First-principles data

1. K5LiSb2 (R-3m), Zn substituting for Li, 1 in 4: HSE06 calculated largest eigenvalue gap in the neighborhood of the Fermi level 0.988 eV, calculated occupied-unoccupied gap 0.000 eV
2. cubic intermetallic VZn7 (Fm-3m), Hf incorporated on the vanadium sublattice, 1 in 4: r2SCAN-L density of states N(E) averaged over approximately E_F ± 0.4 eV 0.440 states/eV per atom
3. orthorhombic sodium palladium oxide (Na2Pd3O4) (Immm), neutral vacant Na site, 36-atom cell: r2SCAN+rVV10 (remark: doubtful) total spin moment m_s of the cell 0.333 μ_B, largest on-site spin moment 0.050 μ_B
4. rhombohedral rubidium lead tin fluoride (Rb2PbSnF6) (R3), O incorporated on the F sublattice (next to 1 Sn), 1 in 24: PBEsol (remark: doubtful) ΔE_sub 2.28 eV
5. Hf3NbCN2 (Imm2), (010) surface, 11.3 Å film: HSE06 density of states N(E) averaged over approximately E_F ± 0.2 eV 0.375 states/eV per atom
6. tetragonal Al8AsIn2N8Sb (P-4): PET-MAD-S 1.6 (machine-learned potential) cell volume per atom 13.7 A^3/atom
7. orthorhombic titanium molybdenum nitride (Ti5Mo3N4) (Pmm2): HSE06 density of states N(E) averaged over approximately E_F ± 0.4 eV 0.421 states/eV per atom
8. tetragonal GeSc5Te4 (I4/m): PBEsol density of states N(E) averaged over approximately E_F ± 0.2 eV 0.617 states/eV per atom
9. (110) tetragonal intermetallic TaCuZn2 surface (P4mm), 4.0 Å film: r2SCAN E_vac − E_F 4.08 eV
10. monoclinic intermetallic LaPd (P2_1/m): LDA calculated band gap 0.00 eV
11. (110) cubic intermetallic WRu2Zn surface (Fm-3m), 8.6 Å film: HSE06 density of states N(E) averaged over approximately E_F ± 0.2 eV 0.466 states/eV per atom
12. SrCu3Si2 (P63/mmc), (10-10) surface, 7.0 Å film: HSE06 (remark: doubtful: it includes the strain energy of another functional's geometry) surface energy γ 1.21 J m⁻²
13. orthorhombic In2MnO8Te (Cmmm), Cd incorporated on the In sublattice, 1 in 4: r2SCAN+rVV10 total spin moment m_s of the cell 5 μ_B, largest on-site spin moment 2.614 μ_B
14. trigonal ordered VSe1.75S0.25 (P3m1): rVV10 total magnetic moment per atom 0.32 μB/atom
15. trigonal hafnium zirconium tin selenide (Hf2ZrSnSe8) (P3m1), Bi incorporated on the Sn sublattice, 1 in 4: r2SCAN+D3(BJ) cell length a 3.793 angstrom, lattice parameter c 24.85 angstrom, avg. dopant–NN distance (6 neighbors) 2.814 angstrom, relative change in volume per atom 0.681 %
16. rhombohedral barium lanthanum oxide (Ba3La4O9) (R3), Y incorporated on the La sublattice (site 4 of 4), 1 in 8: HSE06 cell length a 6.308 angstrom, lattice parameter c 26.84 angstrom, avg. dopant–NN distance (6 neighbors) 2.283 angstrom, relative change in volume per atom -1.916 %
17. monoclinic ordered Ta2Mo0.5W0.5O6 (C2/m): HSE06 largest on-site spin moment 2.013 μ_B
18. tetragonal intermetallic IrZn8 (I4/mmm): PET-MAD-S 1.6 (machine-learned potential) bulk modulus B 98 GPa
19. (100) orthorhombic CsHO surface (Pnma), 8.8 Å film: HSE06 calculated band gap 3.95 eV
20. hexagonal C2PSV4 (P-6m2): PET-OMAD-S (machine-learned potential) wavenumber of the lowest-lying optical phonon at the Brillouin zone centre (negative if imaginary) 146.8 cm-1
21. orthorhombic tantalum oxide (Ta2O5) (Cmmm), Ir incorporated on the Ta sublattice, 1 in 8: rev-vdW-DF2 (remark: doubtful: the moment doesn't fit the electron count, so bands are partly filled on this k-mesh) total spin moment m_s of the cell 1.779 μ_B, largest on-site spin moment 0.835 μ_B
22. cubic intermetallic TiIrCo4 (F-43m), Cu incorporated on the Co sublattice, 1 in 16: PBEsol ΔE_sub 0.38 eV
23. orthorhombic AgBaS2SeY (Cmcm), Sb incorporated on the Se sublattice, 1 in 6: PET-OMat-S (machine-learned potential) ΔE_sub 2.67 eV
24. monoclinic potassium sodium bismuth antimonide (K6Na6BiSb3) (Cm): r2SCAN (remark: doubtful: it includes the strain energy of another functional's geometry) E_mix (ref. K3Na3Bi2 and K3Na3Sb2, both P3m1) -0.259 meV per atom
25. intermetallic WIr, (110)-oriented film, about 8 Å thick ({100} on the underlying cubic axes), with Pt for the outermost Ir: PBEsol E_vac − E_F 4.81 eV
26. (111) cubic Ni surface (Fm-3m), 12.0 Å film: r2SCAN E_vac − E_F 4.90 eV; vs lab value: work function = 5.3 eV ((111) face)
27. monoclinic AsS2Sn6Te3 (C2/m): TM (remark: doubtful: it includes the strain energy of another functional's geometry) ΔE_f -0.31 eV atom⁻¹
28. rhombohedral ordered Cd0.8Hg0.2S0.2Te0.8 (R3m): HISS calculated largest eigenvalue gap in the neighborhood of the Fermi level 1.064 eV, calculated occupied-unoccupied gap 1.064 eV
29. Ba2MgAg7 (P-4m2), neutral Mg-on-Ag antisite (site 5 of 5), 30-atom cell: r2SCAN density of states N(E) averaged over approximately E_F ± 0.4 eV 0.417 states/eV per atom
30. rhombohedral ordered Zr0.5Ti0.5As (R3m): HSE06 density of states N(E) averaged over approximately E_F ± 0.2 eV 0.174 states/eV per atom, avg. Fermi velocity v_F 2.939 10⁵ m/s
31. In3GaSe2S2 (Cm), neutral In vacancy (next to 1 In, 2 S and 1 Se), 24-atom cell, from the pure elements: SevenNet-l3i5+D3(BJ) (machine-learned potential) defect formation enthalpy ΔH_f 2.39 eV
32. rhombohedral La8P3SbTe4 (R-3m), neutral vacant Te site (site 1 of 2), 32-atom cell, from the pure elements: mBEEF (remark: doubtful: it includes the strain energy of another functional's geometry) defect formation enthalpy ΔH_f 4.04 eV